Calculated properties

1. (101) surface of α-cristobalite SiO2 with 4.9 Q³ silanols per nm², reaction O-WCl5* + NH3 → O-WCl4(NH2)* + HCl (co-reactant's ligand exchange; following O-H* + WCl6 → O-WCl5* + HCl; the grafted W is bonded to one O of the surface), A_cell = 1.63 nm²: r2SCAN+rVV10 (remark: not checked against measurements) adsorption energy before reaction (negative if bound) -0.70 eV, reaction energy (from the separated reactants to the separated products) -0.10 eV, reaction energy (from the separated reactants to the adsorbed products, before desorption) -0.37 eV, desorption energy of the gaseous product 0.27 eV